We ran HSE on Ti on Ga's site in zinc-blende GaP (space group F-43m) (charge 0, spin 1/2, about D2 symmetry, nucleus: Ti with 4 P at 2.42 to 2.43 Å, part of the defect and with the most spin) (remark: transition-metal guests' couplings missed their lab check; much of the isotropic part may be the PAW potential's error; the orbital term is left out, and may be large) and found that its ⁴⁷Ti isotropic hyperfine coupling constant is 25.2 MHz.
When an O atom (bonded to 4 Ga; to 3 Ga without the defect; 3.19 Å from the defect) at an O vacancy (charge 0; the missing O was bonded to 3 Ga; nearest metals Ga at 1.6 Å, Ga at 1.7 Å, Zn at 3.4 Å, Zn at 3.4 Å and Ga at 3.5 Å) in amorphous Ga-Zn oxide (Ga:Zn = 2:1) is calculated with LAK on r²SCAN geometries (remark: such values missed their lab check; a learned potential made the glass; includes a lasting rearrangement of the glass), the ¹⁷O quadrupole coupling constant (C_Q) is -1.70 MHz.